Computed values

Compound  Symmetry  System  Method  Theoretical Eg (direct) [eV]
KAg2YCl6  R-3  on the lattice of KAg2BiCl6  r²SCAN0  5.843
Sr2SnTe3Se  Ama2  -  PBEsol+D3  1.238
GaAl2P3  P3m1  at 0.5 GPa  HSEsol  2.975
Cs2KZrOH5  I4mm  -0.5% uniaxial strain along [100]  PBEsol  2.227
ZrMo2O8  Pmn21  +2% uniaxial strain along [001]  LDA  3.236
Cu2BrI  P42cm  -  B1WC  3.165
GaAsSSe3  P1  -  HSE06  2.292
AlSnO3  P-31m  on the lattice of AlGeO3  MS-PBEl  2.848